First-principles data

Cs4RhO4 (space group I4/m, no. 87); r2SCAN+rVV10 (remark: not the ground state); maximum spin magnetic moment on a single atom 1.469 Bohr magnetons
Ba5Pd2Sn (space group Fmmm, no. 69), neutral vacancy on the palladium sublattice (V_Pd) (site 2 of 2), supercell of 32 atoms; HSEsol; maximum spin magnetic moment on a single atom 0.059 Bohr magnetons